Simulation summary

According to GGA-PBEsol, InBP₂ in P3m1, trigonal (+3% uniaxial strain along [0001]) has a DOS within ~0.2 eV of EF of 0.211 states/eV per atom, a mean Fermi velocity ⟨vF⟩ of 4.399 10⁵ m/s, a strain-induced change in total energy of 10.41 meV/atom and a uniaxial stress σ (positive in tension) of 5.700 GPa.
At the GGA-PBE level, BaAu₄Sb₂ (barium gold antimonide) in R-3m, rhombohedral shows a DOS within ~0.2 eV of EF of 0.255 states/eV per atom.
At the LDA level, intermetallic Sc₂Ta₂Al₃ in P6/mmm, hexagonal (+1% biaxial strain in the (0001) plane) shows a DOS within ~0.2 eV of EF of 0.598 states/eV per atom.
According to revPBE+D3(BJ), β′-AgZn has a DOS within ~0.2 eV of EF of 0.235 states/eV per atom, a mean Fermi velocity ⟨vF⟩ of 14.41 10⁵ m/s and a relative energy E_rel (reference: P4/mmm structure) of -6.02 meV/atom.
According to r²SCAN, TiGe in P63/mmc has a DOS within ~0.2 eV of EF of 0.260 states/eV per atom and a mean Fermi velocity ⟨vF⟩ of 3.091 10⁵ m/s.
According to GGA-PBE, rhombohedral La₂MnCoO₆ has a DOS within ~0.2 eV of EF of 0.544 states/eV per atom, a near-EF spin polarization of -96.02 % and a highest spin magnetic moment among all atomic sites of 2.872 μB.
At the LDA level, Li₂Ga₂Se₃Te in P3m1, trigonal (remark: doubtful) shows a DOS within ~0.2 eV of EF of 0.226 states/eV per atom.
At the LDA level, Cu₆PAs in P4/mmm, tetragonal shows a DOS within ~0.2 eV of EF of 0.294 states/eV per atom.
According to r²SCAN, SrZn₂N₂ (strontium zinc nitride) in P2/m, monoclinic (+1.6% uniaxial strain along [100], other dimensions held) has a DOS within ~0.2 eV of EF of 0.172 states/eV per atom, a strain-induced change in total energy of 1.395 meV/atom and a uniaxial stress σ (positive in tension) of 2.006 GPa.
At the LAK level, ScTiO₃ (scandium titanium oxide) in R3m, rhombohedral shows a DOS within ~0.2 eV of EF of 0.484 states/eV per atom.
According to GGA-PBE, Ga₂CO in R3m, rhombohedral has a DOS within ~0.2 eV of EF of 0.129 states/eV per atom.
According to TPSS, CeVO₃ (cerium(III) vanadium(III) oxide) in Pm-3m, cubic has a DOS within ~0.2 eV of EF of 1.582 states/eV per atom, a near-EF spin polarization of 90.58 % and a highest spin magnetic moment among all atomic sites of 1.556 μB.